First-principles data

At the GW (G0W0@PBE) level, zinc-blende BeSe [F-43m] shows a calculated band gap of 3.64 eV. Experimentally, it has a band gap of 4.2 eV.
At the GGA-PBE level, a neutral vacant Li site (site 1 of 2) in triclinic Li2CuMoWO8 [P1] (26-atom simulation cell) shows a net spin moment of the cell of 0.999 μB and a largest spin moment on one atom of 0.572 μB.